Computed values

Task: estimate the DFT-HSE06 result for CuSO₄·H₂O [P1̄, #2].
Answer: electronic dielectric constant 2.75, index of refraction (n) 1.66, refractive index anisotropy (Δn) 0.089, sub-gap reflectivity R 0.061 and electronic polarizability αe 7.80 Å³ per formula unit

Q: What does r2SCAN+rVV10 give for YBa₂S₃ [C2/m, #12]?
A: The root mean square displacement (RMSD) of S along the crystallographic a axis at 298 K is 0.094 Å, the rms displacement of S along the b axis at 298 K is 0.094 Å and the rms displacement of S along c at 298 K is 0.092 Å.

Task: estimate the HSE06 + spin-orbit coupling result for electrons in TiRhAs [Pnma].
Answer: thermopower at 600 K for a doping level of 1e+18 cm⁻³ 12 uV/K, thermopower at 600 K for a doping level of 1e+19 cm⁻³ 9 uV/K, thermopower at 600 K for a doping level of 1e+20 cm⁻³ -14 uV/K and thermopower at 600 K for a doping level of 1e+21 cm⁻³ -40 uV/K

Q: What does DFT-HSE06 give for the O 1s core level of TiBa₃O₅ [I4/mcm, #140]?
A: The binding energy relative to the valence band maximum is 527.05 eV.

Q: What does DFT-r2SCAN give for spinel magnesium thioaluminate (for T = 300 K)?
A: The median mean free path (MFP) of heat-conducting phonons is 70 nm, the κ-weighted median phonon speed is 4.1 km/s and the τ_median of heat-conducting phonons is 13 ps.

Task: estimate the r2SCAN + spin-orbit coupling result for electrons in Li2UMo2O10 [P-1] (remark: The electrons are so heavy that they may hop rather than move in bands, which the calculation assumes).
Answer: thermopower at 300 K for a doping level of 1e+18 cm⁻³ -762 uV/K, thermopower at 300 K for a doping level of 1e+19 cm⁻³ -563 uV/K, thermopower at 300 K for a doping level of 1e+20 cm⁻³ -364 uV/K and thermopower at 300 K for a doping level of 1e+21 cm⁻³ -157 uV/K

Q: What does DFT-r2SCAN give for Ho(CH₃ON)₂(HCO₂)₃ [C2, #5]?
A: The maximum phonon wavenumber is 3560 cm-1, the highest LO phonon frequency at Γ is 3560 cm-1, the mean phonon frequency is 991 cm-1, the Debye temperature from the mean phonon frequency is 1901 K, the largest phonon band gap is 1216 cm-1 and the zero-point energy is 184.3 meV/atom.

Q: What does r2SCAN+rVV10 and r2SCAN give for Al₅AuTe₈ [P4̄2m, #111]?
A: The elastic constant C11 is 56.9 GPa, the elastic constant C12 is 34.9 GPa, the elastic constant C13 is 26.3 GPa, the elastic constant C33 is 51.1 GPa, the elastic constant C44 is 22.8 GPa and the elastic constant C66 is 32.2 GPa.